{"compound": "Mg2Rb2SnTe4", "space_group": "C2/m, no. 12", "method": "MS0", "remark": "doubtful", "electron effective mass [electron masses]": 0.60}
{"compound": "Al3As3InSb", "space_group": "Pm, no. 6", "method": "PBEsol", "electron effective mass [electron masses]": 0.08}
{"compound": "AgC2F2O6Rb5", "space_group": "Pm, no. 6", "method": "HISS+SOC", "electron effective mass [electron masses]": 0.75}
{"compound": "NaAlSnS4", "space_group": "I-4", "method": "HISS", "electron effective mass [electron masses]": 0.43}
{"compound": "CuKS", "space_group": "P-6m2, no. 187", "method": "WC", "electron effective mass [electron masses]": 0.13}
{"compound": "LuO6TaZr", "space_group": "P42nm, no. 102", "method": "r2SCAN+rVV10", "electron effective mass [electron masses]": 1.58}
{"compound": "BiHS2", "space_group": "C2/m, no. 12", "method": "r2SCAN+D3(BJ)", "electron effective mass [electron masses]": 0.26}
{"compound": "AgAuCs2Te2", "space_group": "P-6m2, no. 187", "method": "HSE06", "remark": "doubtful: the gap is so narrow that the bands may be inverted", "electron effective mass [electron masses]": 0.03}
{"compound": "AgKO4S", "space_group": "I-4, no. 82", "method": "TASK", "electron effective mass [electron masses]": 0.76}
{"compound": "GaO3Pb", "space_group": "P-31m, no. 162", "method": "LAK", "remark": "doubtful: the gap is so narrow that the bands may be inverted", "electron effective mass [electron masses]": 0.10}
{"compound": "TlInF2", "space_group": "Imma", "method": "rVV10", "electron effective mass [electron masses]": 0.34}
{"compound": "AsBrSe", "space_group": "R3m, no. 160", "method": "rev-vdW-DF2", "electron effective mass [electron masses]": 0.34}
{"compound": "Cs2H6IrK", "space_group": "Fm-3m, no. 225", "method": "HSE06", "electron effective mass [electron masses]": 0.79}
{"compound": "Bi2O6ZnZr", "space_group": "R3, no. 146", "method": "LDA+U", "remark": "doubtful", "electron effective mass [electron masses]": 0.73}
{"compound": "MgCd2HgSe4", "space_group": "Amm2", "method": "MGGAC", "electron effective mass [electron masses]": 0.14}
{"compound": "BaO6PV", "space_group": "P312, no. 149", "method": "PBEsol+U", "electron effective mass [electron masses]": 1.51}